First-principles data

* HgSb2 (P-3m1), (0001) surface: RPBE surface energy 0.00 J/m2
* HRu₃Ta (Pm-3m, no. 221): DFT-r2SCAN density 13.47 g/cm³, energy above competing phases -9 meV/atom, cohesive energy 6.04 eV/atom, states at Fermi level 0.80 per eV per atom